Simulation summary

Task: estimate the LDA on rescaled PBEsol geometries result for the (375) surface of NiSi2 (fluorite structure, unreconstructed, terrace ending in a whole Si-Ni-Si layer, vicinal to (111), third lowest-energy edge termination in PBEsol at midway chemical potentials, whose least coordinated atom is Ni with 4 neighbours, with 1 fewer Si atom per period than the crystal and its terraces would have) (remark: not checked against measurements).
Answer: vacuum work function 4.8 eV